Hf0.5Zr0.5O2, polar orthorhombic phase (Pca21), (011) film at 0% biaxial strain, one quasi-random Hf16Zr16O64 cell, single domain, axis 1 the long one and 3 along the polarization as counted from fluorite
functional: r2SCAN+rVV10
piezoelectric tensor component e33 at fixed internal coordinates: 0.64 C/m²
ionic contribution to the piezoelectric coefficient e33: -2.15 C/m²
clamped-ion elastic stiffness constant c33: 438 GPa

wurtzite AlN co-doped with Mg (16.7% of cation sites) and Ti (16.7% of cation sites), (0001) film at -3% biaxial strain, one quasi-random Al32Mg8Ti8N48 cell, single domain
functional: r2SCAN+rVV10
piezoelectric tensor component e33 at fixed internal coordinates: -0.73 C/m²
ionic contribution to the piezoelectric coefficient e33: 1.82 C/m²
clamped-ion elastic stiffness constant c33: 457 GPa

polar orthorhombic (space group No. 29) Hf0.5Zr0.5O2 co-substituted with Al (6.25% of cation sites) and Ge (3.12% of cation sites) plus compensating O-site vacancies (1.56% of O sites), stress-free, one quasi-random Zr15Hf14Al2GeO63 cell, single domain, axis 1 the long one and 3 along the polarization as counted from fluorite
functional: r2SCAN+rVV10
piezoelectric tensor component e33 at fixed internal coordinates: 0.52 C/m²
ionic contribution to the piezoelectric coefficient e33: -2.19 C/m²
clamped-ion elastic stiffness constant c33: 452 GPa

polar orthorhombic (Pca21) Hf0.5Zr0.5O2 with Sc on 3.12% of the cation sites and Ta on 3.12% of the cation sites, stress-free, one quasi-random Hf15Zr15ScTaO64 cell, single domain, axis 1 the long one and 3 along the polarization as counted from fluorite
functional: r2SCAN+rVV10
piezoelectric tensor component e33 at fixed internal coordinates: 0.64 C/m²
ionic contribution to the piezoelectric coefficient e33: -2.15 C/m²
clamped-ion elastic stiffness constant c33: 440 GPa

wurtzite AlN with Ga on 12.5% of the cation sites and Y on 12.5% of the cation sites, stress-free, one quasi-random Al36Ga6Y6N48 cell, single domain
functional: r2SCAN+rVV10
piezoelectric tensor component e33 at fixed internal coordinates: -0.55 C/m²
ionic contribution to the piezoelectric coefficient e33: 2.21 C/m²
clamped-ion elastic stiffness constant c33: 418 GPa

wurtzite AlN co-doped with Be (12.5% of cation sites) and Zr (12.5% of cation sites), stress-free, one quasi-random Al36Be6Zr6N48 cell, single domain
functional: r2SCAN+rVV10
remark: linear only in small strains; functionals disagree widely
piezoelectric tensor component e33 at fixed internal coordinates: -0.48 C/m²
ionic contribution to the piezoelectric coefficient e33: 1.25 C/m²

Pca2₁ ZrO2 with 6.25% Gd on cation sites, compensated by vacancies on 1.56% of O sites, (111) film at +2% biaxial strain, one quasi-random Zr30Gd2O63 cell, single domain, axis 1 the long one and 3 along the polarization as counted from fluorite
functional: r2SCAN+rVV10
remark: functionals disagree widely
piezoelectric tensor component e33 at fixed internal coordinates: 0.57 C/m²
ionic contribution to the piezoelectric coefficient e33: -1.31 C/m²

wurtzite GaN co-doped with Zn (8.33% of cation sites) and Ta (4.17% of cation sites), stress-free, one quasi-random Ga42Zn4Ta2N48 cell, single domain
functional: r2SCAN+rVV10
piezoelectric tensor component e33 at fixed internal coordinates: -0.91 C/m²
ionic contribution to the piezoelectric coefficient e33: 1.76 C/m²
clamped-ion elastic stiffness constant c33: 450 GPa